DFT results

Within r2SCAN, Sc6AsS5 (space group C2/m) (remark: 100% if the elements aren't told apart) is found to have an area fraction of the dominant facet family in the Wulff shape of 67 %.
Within r2SCAN, Sc3SiS2 (space group C2/m) (remark: 100% if the elements aren't told apart) is found to have an area fraction of the dominant facet family in the Wulff shape of 67 %.
VFe14Al (space group Cmmm) was studied in r2SCAN (remark: 43% if the elements aren't told apart), where its area fraction of the dominant facet family in the Wulff shape equals 29 %.
ScHf5N3 (space group C2/m) was studied in r2SCAN (remark: 50% if the elements aren't told apart), where its area fraction of the dominant facet family in the Wulff shape equals 23 %.
Fe3Ir8 (space group C2/m) was studied in r2SCAN (remark: 78% if the elements aren't told apart), where its area fraction of the dominant facet family in the Wulff shape equals 41 %.
Ta6Nb5Rh (space group Immm) was studied in r2SCAN (remark: 67% if the elements aren't told apart), where its area fraction of the dominant facet family in the Wulff shape equals 40 %.
Within r2SCAN, LiHf3As4 (space group P2/c) (remark: 95% if the elements aren't told apart) is found to have an area fraction of the dominant facet family in the Wulff shape of 61.6 %.
Within r2SCAN, Fe8Ga (space group R-3) (remark: 33% if the elements aren't told apart) is found to have an area fraction of the dominant facet family in the Wulff shape of 17 %.